Calculated properties

Sc2.25Zr0.75Fe2Si3 (Cmcm), random alloy; r2SCAN meta-GGA; enthalpy of mixing: 13.7 meV atom⁻¹; interaction parameter Ω: 0.194 eV per shared site; net spin magnetization: 0.00 μB/atom; mass density: 4.75 g/cc; relative volume deviation from Vegard's law: -0.2 %
ordered In0.75Ga0.25P (P-43m, cubic), Ga vacancy defect, growth conditions giving the lowest defect formation energy; r2SCAN with HSE06 band edges; formation energy with the Fermi level at midgap: 2.59 eV
monoclinic ZrO2 (P21/c, monoclinic), Y–H defect pair (Y_{Zr}–H_{i}); HSE06 hybrid DFT; metastable trap level Et − Ev (0/-1): 5.11 eV; metastable trap depth Ec − Et (0/-1): 0.10 eV; metastable trap level Et − Ev (-1/-2): 3.33 eV; metastable trap depth Ec − Et (-1/-2): 1.88 eV
Cs3 Li1 O16 Ti7 (P1, triclinic), Cs self-interstitial; r2SCAN with HSE06 band edges (remark: further charges may be stable); number of unpaired electrons per defect of charge +1: 0.00; number of unpaired electrons per defect of charge 0: 1